Calculated properties

## TaSn3S6Se2 (Pm, #6)
optB86b-vdW results
average DOS within approximately ±0.4 eV of the Fermi level: 0.185 states/eV per atom